DFT results

Task: estimate the r2SCAN result for Zn substituting for Al (13-fold site) in Ti6Ir7Al16 in Fm-3m (1 in 16).
Answer: substitution energy 1.1 eV

Q: What does SOGGA give for a hydrogen dopant on an oxygen site (H(O)) (site 2 of 3) in monoclinic CaO3Se in P21/c (1 in 24) (remark: doubtful: it includes the strain energy of another functional's geometry)?
A: The substitution energy is 4.3 eV.

Q: What does r2SCAN give for an oxygen dopant on a sulfur site (O(S)) (3-fold site) in monoclinic K2S4SrZn2 in C2/m (1 in 24)?
A: The substitution energy is -0.4 eV.

Q: What does r2SCAN give for Cd substituting for Ta in M-YTaO4 in C2/c (1 in 4)?
A: The substitution energy is 12.4 eV.

Task: estimate the PBEsol result for Pt substituting for Si in FeSi-type RuSi in P213 (1 in 16).
Answer: substitution energy 3.0 eV

Task: estimate the PBEsol result for a scandium dopant on a magnesium site (Sc(Mg)) in chalcopyrite As2MgSi (1 in 16).
Answer: substitution energy 0.3 eV

Q: What does PBEsol give for an aluminum dopant on a tin site (Al(Sn)) (4-fold site) in monoclinic Ir2MgSn2 in P2/c (1 in 12)?
A: The substitution energy is -0.6 eV.

Q: What does HSE06 give for a gallium dopant on a zinc site (Ga(Zn)) in tetragonal AgMnS4Zn2 in I-42m (1 in 8)?
A: The substitution energy is -1.1 eV.

Task: estimate the rVV10 result for a sulfur dopant on a tellurium site (S(Te)) in h-GaTe (1 in 16).
Answer: substitution energy -0.5 eV

Task: estimate the vdW-DF2 result for a zinc dopant on a gallium site (Zn(Ga)) (site 1 of 3) in monoclinic Al4Ga3N7 in Cm (1 in 6) (remark: doubtful: it includes the strain energy of another functional's geometry).
Answer: substitution energy 1.8 eV

Q: What does MACE-MPA-0 (machine-learned potential) give for a nitrogen dopant on an oxygen site (N(O)) in tetragonal Bi2IO4Yb in P4/mmm (1 in 16)?
A: The substitution energy is 4.6 eV.

Q: What does PBEsol give for a lead dopant on a germanium site (Pb(Ge)) (4-fold site) in tetragonal BaGe3Ir in I4mm (1 in 15)?
A: The substitution energy is 0.9 eV.

Task: estimate the HSE06 result for Te substituting for P (site 2 of 2) in CdP2 in Pna21 (1 in 16) (remark: doubtful: it includes the strain energy of another functional's geometry).
Answer: substitution energy 1.5 eV

Q: What does r2SCAN+rVV10 give for Ti substituting for Cr in RbCdCrCl6 in P312 (1 in 6)?
A: The substitution energy is -1.6 eV.

Task: estimate the r2SCAN result for a fluorine dopant on an oxygen site (F(O)) (next to 3 Ir) in rhombohedral Ir3MoO8 in R-3 (1 in 16).
Answer: substitution energy 0.1 eV

Task: estimate the HSE06 result for a manganese dopant on a germanium site (Mn(Ge)) (site 1 of 2) in trigonal GePd2 in P31m (1 in 9).
Answer: substitution energy 1.3 eV

Q: What does HSE06+D3(BJ) give for a lutetium dopant on a tin site (Lu(Sn)) in 4H-S2Sn (1 in 8)?
A: The substitution energy is -2.2 eV.

Q: What does r2SCAN give for a sodium dopant on a copper site (Na(Cu)) in 2H-CuO2Y in P63/mmc (1 in 8)?
A: The substitution energy is -1.2 eV.

Q: What does rVV10 give for Sb substituting for Ti (15-fold site) in Ti5Si3 in P63/mcm (1 in 20) (remark: doubtful: it includes the strain energy of another functional's geometry)?
A: The substitution energy is 2.8 eV.

Task: estimate the LDA result for an iron dopant on a molybdenum site (Fe(Mo)) in cubic MoNi5 in F-43m (1 in 4) (remark: doubtful: it includes the strain energy of another functional's geometry).
Answer: substitution energy 1.3 eV

Q: What does r2SCAN give for a tantalum dopant on a cadmium site (Ta(Cd)) in tetragonal As2Cd in I4122 (1 in 8)?
A: The substitution energy is 2.4 eV.

Q: What does PBEsol give for a strontium dopant on a potassium site (Sr(K)) (9-fold site) in trigonal Br3InK in P-3 (1 in 8)?
A: The substitution energy is -0.9 eV.

Task: estimate the PBEsol result for a gallium dopant on a platinum site (Ga(Pt)) in tetragonal Co2IrPt in P4/nmm (1 in 8).
Answer: substitution energy -0.8 eV

Q: What does LDA give for a tellurium dopant on an iodine site (Te(I)) in orthorhombic Br2IZr in Amm2 (1 in 8) (remark: doubtful: it includes the strain energy of another functional's geometry)?
A: The substitution energy is 0.5 eV.

Task: estimate the PBEsol result for a cadmium dopant on a manganese site (Cd(Mn)) in tetragonal Al2CoMn2Ni2Pt in P-4m2 (1 in 8).
Answer: substitution energy 0.9 eV

Q: What does HSE06 give for an antimony dopant on a niobium site (Sb(Nb)) (8-fold site) in hexagonal Nb5Si3 in P63/mcm (1 in 20)?
A: The substitution energy is 3.9 eV.

Q: What does MACE-MPA-0 (machine-learned potential) give for a bismuth dopant on a phosphorus site (Bi(P)) in orthorhombic Ag3PS4 in Pmn21 (1 in 4)?
A: The substitution energy is 1.3 eV.

Task: estimate the r2SCAN+rVV10 result for a magnesium dopant on a zinc site (Mg(Zn)) in cubic Fe4TiZn in F-43m (1 in 4) (remark: doubtful: it includes the strain energy of another functional's geometry).
Answer: substitution energy 0.2 eV

Task: estimate the LDA result for a lead dopant on a tantalum site (Pb(Ta)) in tetragonal GeMn2Ta in P4/mmm (1 in 8) (remark: doubtful: it includes the strain energy of another functional's geometry).
Answer: substitution energy 3.5 eV

Task: estimate the N12 result for an iridium dopant on a ruthenium site (Ir(Ru)) (next to 4 Al, 6 Ru and 4 Ta) in tetragonal Al4Ru5Ta in P4/mmm (1 in 20) (remark: doubtful: it includes the strain energy of another functional's geometry).
Answer: substitution energy -0.3 eV

Q: What does r2SCAN-L give for a palladium dopant on a cobalt site (Pd(Co)) in cubic Co3V in Pm-3m (1 in 24) (remark: doubtful: it includes the strain energy of another functional's geometry)?
A: The substitution energy is 0.5 eV.

Task: estimate the r2SCAN result for a chlorine dopant on a carbon site (Cl(C)) in cubic CMn3Sn in Pm-3m (1 in 7) (remark: doubtful).
Answer: substitution energy 1.4 eV